Computed values

* bilayer with Bi2Te2Se on top of SnS: r2SCAN+rVV10 with HSE06 band edges (remark: unreliable, as it has next to no gap; this method failed a lab check: barrier for holes) hole barrier from the lower sheet into the upper 0.419 eV
* orthorhombic Mg8PtIn2 [Immm]: DFT-r2SCAN field gradient Vzz (Pt) -9.48 ×10²¹ V/m², field gradient's asymmetry (Pt) 0.76
* monoclinic Ti8V2Ir [C2/m], 193Ir Mössbauer spectroscopy: DFT-r2SCAN quadrupole splitting (Ir) 0.39 mm/s, field gradient Vzz (Ir) 2.56 ×10²¹ V/m², field gradient's asymmetry (Ir) 0.01
* monoclinic Nb3Pt4Al2 [C2/m]: DFT-r2SCAN lowest plasmon 16.30 eV